{"formula": "Cs2NiH4(100) surface", "sg": "I4/mmm", "case": "12.2 Å film", "xc": "HSE06 hybrid DFT", "electron affinity [eV]": 1.39}
{"formula": "ZnAs2(001) surface", "sg": "P43212", "case": "9.7 Å film", "xc": "SCAN+rVV10", "electron affinity [eV]": 3.64}
{"formula": "ordered W0.6Mo0.4S1.4Se0.6", "sg": "Cm", "case": "2D sheet, 2 layers", "xc": "HISS+SOC", "remark": "doubtful", "electron affinity [eV]": 3.78}
{"formula": "ZnPbF6(10-10) surface", "sg": "R-3", "case": "7.6 Å film", "xc": "vdW-DF2", "electron affinity [eV]": 8.17}
{"formula": "KAgSe(100) surface", "sg": "P4/nmm", "case": "8.9 Å film", "xc": "r2SCAN meta-GGA", "electron affinity [eV]": 2.55}
{"formula": "Ca2Ge3O8", "sg": "C2/m", "case": "(110) surface, 10.3 Å film", "xc": "DFT-LDA", "electron affinity [eV]": 3.82}
{"formula": "CsSnSe3", "sg": "P-1", "case": "(100) surface, 17.7 Å film", "xc": "HSE06 hybrid DFT", "electron affinity [eV]": 3.60}
{"formula": "InBr3", "sg": "C2/m", "case": "2D sheet, 2 layers", "xc": "BEEF-vdW", "electron affinity [eV]": 5.05}